Crystal & Symmetry & Method & Result \\
\hline
C$_{9}$H$_{16}$ClCuNO$_{8}$ & P-1, #2 & r2SCAN+rVV10 & field gradient Vzz (N) -2.37 ×10²¹ V/m²; field gradient's asymmetry (N) 0.23; quadrupole coupling size (N) 1.17 MHz; highest NQR line (N) 0.947 MHz; field gradient Vzz (Cu) -13.3 ×10²¹ V/m²; field gradient's asymmetry (Cu) 0.14 \\
Sr$_{2}$Mg$_{12}$Ag$_{5}$ & R-3m, #166 & DFT-r2SCAN & field gradient Vzz (Sr) 1.24 ×10²¹ V/m²; field gradient's asymmetry (Sr) 0.00; quadrupole coupling size (Sr) 9.15 MHz; highest NQR line (Sr) 1.52 MHz \\
RuO$_{2}$F$_{2}$ & P4$_{1}$2$_{1}$2, #92 & DFT-r2SCAN & field gradient Vzz (Ru) -2.19 ×10²¹ V/m²; field gradient's asymmetry (Ru) 0.61; quadrupole coupling size (Ru) 24.3 MHz; highest NQR line (Ru) 6.86 MHz; field gradient Vzz (O) 4.84 ×10²¹ V/m²; field gradient's asymmetry (O) 0.40 \\
C19H15BrN2O & P-1 & r2SCAN+rVV10 & field gradient Vzz (O) 13.0 ×10²¹ V/m²; field gradient's asymmetry (O) 0.39; quadrupole coupling size (O) 8.03 MHz; highest NQR line (O) 2.34 MHz; field gradient Vzz (Br) 74.2 ×10²¹ V/m²; field gradient's asymmetry (Br) 0.04 \\
Cu$_{2}$MgSn$_{3}$S$_{8}$ & R-3m, #166 & DFT-r2SCAN & field gradient Vzz (Cu) 0.47 ×10²¹ V/m²; field gradient's asymmetry (Cu) 0.00; quadrupole coupling size (Cu) 2.52 MHz; highest NQR line (Cu) 1.26 MHz; field gradient Vzz (Mg) 0.011 ×10²¹ V/m²; field gradient's asymmetry (Mg) 0.00 \\
Sr$_{2}$RhCuZn$_{6}$ & Fm-3m, #225 & DFT-r2SCAN & field gradient Vzz (Sr) 0.00 ×10²¹ V/m²; field gradient Vzz (Rh) 0.00 ×10²¹ V/m²; field gradient Vzz (Cu) 0.00 ×10²¹ V/m²; field gradient Vzz (Zn) -11.6 ×10²¹ V/m²; field gradient's asymmetry (Zn) 0.00; quadrupole coupling size (Zn) 34.4 MHz \\
Sc$_{4}$GeSeS$_{2}$ & P2/m, #10 & DFT-r2SCAN & field gradient Vzz (Ge) 0.82 ×10²¹ V/m²; field gradient's asymmetry (Ge) 0.33; quadrupole coupling size (Ge) 3.90 MHz; highest NQR line (Ge) 0.644 MHz; field gradient Vzz (Se) 2.01 ×10²¹ V/m²; field gradient's asymmetry (Se) 0.48 \\
Na$_{3}$LaY$_{2}$Se$_{6}$ & C2/m, #12 & r2SCAN+rVV10 & field gradient Vzz (La) 3.73 ×10²¹ V/m²; field gradient's asymmetry (La) 0.12; quadrupole coupling size (La) 18.6 MHz; highest NQR line (La) 3.97 MHz; field gradient Vzz (Y) 0.67 ×10²¹ V/m²; field gradient's asymmetry (Y) 0.22 \\
RbSrMnCl$_{5}$ & C2/c, #15 & r2SCAN+U+rVV10 & field gradient Vzz (Rb) 4.62 ×10²¹ V/m²; field gradient's asymmetry (Rb) 0.30; quadrupole coupling size (Rb) 14.9 MHz; highest NQR line (Rb) 7.57 MHz; field gradient Vzz (Sr) -6.48 ×10²¹ V/m²; field gradient's asymmetry (Sr) 0.08 \\
CoGa$_{2}$ & I4/mmm, #139 & DFT-r2SCAN & field gradient Vzz (Co) -3.03 ×10²¹ V/m²; field gradient's asymmetry (Co) 0.06; quadrupole coupling size (Co) 30.8 MHz; highest NQR line (Co) 6.60 MHz \\
NbVRh$_{2}$ & P4/mmm, #123 & DFT-r2SCAN & field gradient Vzz (Nb) -1.46 ×10²¹ V/m²; field gradient's asymmetry (Nb) 0.17; quadrupole coupling size (Nb) 11.3 MHz; highest NQR line (Nb) 1.87 MHz; field gradient Vzz (V) 0.72 ×10²¹ V/m²; field gradient's asymmetry (V) 0.30 \\
Ca$_{3}$Te$_{2}$Se & Immm, #71 & r2SCAN+rVV10 & field gradient Vzz (Te) 1.84 ×10²¹ V/m²; field gradient's asymmetry (Te) 0.51; field gradient Vzz (Se) -2.26 ×10²¹ V/m²; field gradient's asymmetry (Se) 0.24 \\
CeFeSi$_{2}$ & P-1, #2 & DFT-r2SCAN & field gradient Vzz (Fe) 3.22 ×10²¹ V/m²; field gradient's asymmetry (Fe) 0.87 \\
Y$_{2}$Mg$_{3}$Ga$_{2}$ & C2/m, #12 & DFT-r2SCAN & field gradient Vzz (Y) -3.87 ×10²¹ V/m²; field gradient's asymmetry (Y) 0.72; field gradient Vzz (Ga) 5.00 ×10²¹ V/m²; field gradient's asymmetry (Ga) 0.03; quadrupole coupling size (Ga) 20.7 MHz; highest NQR line (Ga) 10.3 MHz \\
C$_{16}$H$_{22}$Cl$_{6}$F$_{2}$N$_{2}$Sn & P-1, #2 & r2SCAN+rVV10 & field gradient Vzz (N) 1.78 ×10²¹ V/m²; field gradient's asymmetry (N) 0.75; quadrupole coupling size (N) 0.880 MHz; highest NQR line (N) 0.825 MHz; field gradient Vzz (Sn) 3.42 ×10²¹ V/m²; field gradient's asymmetry (Sn) 0.96 \\
Ni3Mn2Nb(PO4)6 & P1 & r2SCAN+U & field gradient Vzz (Nb) -9.48 ×10²¹ V/m²; field gradient's asymmetry (Nb) 0.30; quadrupole coupling size (Nb) 73.3 MHz; highest NQR line (Nb) 12.1 MHz \\
WGe2 & I4/mmm & DFT-r2SCAN & field gradient Vzz (W) -7.63 ×10²¹ V/m²; field gradient's asymmetry (W) 0.00; field gradient Vzz (Ge) -0.33 ×10²¹ V/m²; field gradient's asymmetry (Ge) 0.00; quadrupole coupling size (Ge) 1.57 MHz; highest NQR line (Ge) 0.262 MHz \\
YThAl$_{6}$ & P-6m2, #187 & DFT-r2SCAN & field gradient Vzz (Y) 0.99 ×10²¹ V/m²; field gradient's asymmetry (Y) 0.00; field gradient Vzz (Th) 4.94 ×10²¹ V/m²; field gradient's asymmetry (Th) 0.00; quadrupole coupling size (Th) 371 MHz; highest NQR line (Th) 111 MHz \\
Ca$_{4}$GeP$_{4}$ & P4$_{2}$/nmc, #137 & DFT-r2SCAN & field gradient Vzz (Ca) 1.31 ×10²¹ V/m²; field gradient's asymmetry (Ca) 0.99; quadrupole coupling size (Ca) 1.29 MHz; highest NQR line (Ca) 0.247 MHz; field gradient Vzz (Ge) 0.097 ×10²¹ V/m²; field gradient's asymmetry (Ge) 0.00 \\
Sr$_{2}$Pd$_{3}$InGe$_{4}$ & P-4m2, #115 & DFT-r2SCAN & field gradient Vzz (Sr) 2.72 ×10²¹ V/m²; field gradient's asymmetry (Sr) 0.54; quadrupole coupling size (Sr) 20.0 MHz; highest NQR line (Sr) 3.26 MHz; field gradient Vzz (In) -4.94 ×10²¹ V/m²; field gradient's asymmetry (In) 0.00 \\
ZrN & P6$_{3}$/mmc, #194 & DFT-r2SCAN & field gradient Vzz (Zr) -0.40 ×10²¹ V/m²; field gradient's asymmetry (Zr) 0.00; quadrupole coupling size (Zr) 1.72 MHz; highest NQR line (Zr) 0.515 MHz; field gradient Vzz (N) -1.42 ×10²¹ V/m²; field gradient's asymmetry (N) 0.00 \\
UNp$_{2}$HfN$_{4}$ & P2/m, #10 & DFT-r2SCAN & field gradient Vzz (Hf) -9.02 ×10²¹ V/m²; field gradient's asymmetry (Hf) 0.23; quadrupole coupling size (Hf) 735 MHz; highest NQR line (Hf) 157 MHz \\
Gd$_{2}$Mn$_{2}$O$_{7}$ & Fd-3m, #227 & r2SCAN+U & field gradient Vzz (Gd) -26.5 ×10²¹ V/m²; field gradient's asymmetry (Gd) 0.00; quadrupole coupling size (Gd) 815 MHz; highest NQR line (Gd) 407 MHz; field gradient Vzz (Mn) 2.27 ×10²¹ V/m²; field gradient's asymmetry (Mn) 0.00 \\
Na6CoCl8 & R-3m & r2SCAN+U & field gradient Vzz (Co) 8.06 ×10²¹ V/m²; field gradient's asymmetry (Co) 0.00; quadrupole coupling size (Co) 81.9 MHz; highest NQR line (Co) 17.5 MHz \\
Rb3YNp2Te6 & C2/m & r2SCAN+rVV10 & field gradient Vzz (Y) -0.30 ×10²¹ V/m²; field gradient's asymmetry (Y) 0.46 \\
TiNb$_{2}$Pt & P4$_{2}$/mmc, #131 & DFT-r2SCAN & field gradient Vzz (Ti) 1.52 ×10²¹ V/m²; field gradient's asymmetry (Ti) 0.00; quadrupole coupling size (Ti) 9.06 MHz; highest NQR line (Ti) 1.94 MHz; field gradient Vzz (Nb) 10.1 ×10²¹ V/m²; field gradient's asymmetry (Nb) 0.01 \\
BaAg$_{2}$SnSe$_{2}$S$_{2}$ & C2, #5 & r2SCAN+rVV10 & field gradient Vzz (Se) 25.8 ×10²¹ V/m²; field gradient's asymmetry (Se) 0.77; field gradient Vzz (S) 11.3 ×10²¹ V/m²; field gradient's asymmetry (S) 0.75; quadrupole coupling size (S) 19.0 MHz; highest NQR line (S) 10.4 MHz \\
LiSmGe$_{2}$ & Pnma, #62 & DFT-r2SCAN & field gradient Vzz (Li) -0.02 ×10²¹ V/m² \\
LiCrP$_{2}$O$_{7}$ & P2$_{1}$, #4 & r2SCAN+U & field gradient Vzz (Li) 0.154 ×10²¹ V/m²; field gradient's asymmetry (Li) 0.78; quadrupole coupling size (Li) 0.149 MHz; highest NQR line (Li) 0.082 MHz; field gradient Vzz (Cr) 1.27 ×10²¹ V/m²; field gradient's asymmetry (Cr) 0.67 \\
La2RhIrGe2 & Pmc21 & DFT-r2SCAN & field gradient Vzz (Rh) 11.4 ×10²¹ V/m²; field gradient's asymmetry (Rh) 0.07 \\
Rh$_{2}$Sb & Pnma, #62 & DFT-r2SCAN & field gradient Vzz (Sb) 10.5 ×10²¹ V/m²; field gradient's asymmetry (Sb) 0.52; quadrupole coupling size (Sb) 138 MHz; highest NQR line (Sb) 39.5 MHz \\
HfZrO & P3m1, #156 & DFT-r2SCAN & field gradient Vzz (Hf) 5.50 ×10²¹ V/m²; field gradient's asymmetry (Hf) 0.00; quadrupole coupling size (Hf) 448 MHz; highest NQR line (Hf) 96.0 MHz; field gradient Vzz (Zr) 1.14 ×10²¹ V/m²; field gradient's asymmetry (Zr) 0.00 \\